Task: estimate the r2SCAN result for a Ga atom (bonded to 4 O; 3.56 Å from the defect) at interstitial H (charge +1; as a hydroxyl; nearest metals Zn at 2.4 Å, Zn at 2.6 Å, In at 2.7 Å, Ga at 3.0 Å and In at 3.0 Å) in amorphous InGaZnO4 generated with a cooling rate of 270 K/ps (remark: not checked against measurements; a learned potential made the glass; includes a lasting rearrangement of the glass; without the cell's charged background, about 0.2 eV higher per unit of positive charge; with the core hole its sign may differ).
Answer: initial-state Ga 1s core-level binding energy shift relative to the Ga average in the defect-free film 0.14 eV and initial-state chemical shift of the Ga 1s XPS binding energy from the same atom's defect-free value 0.21 eV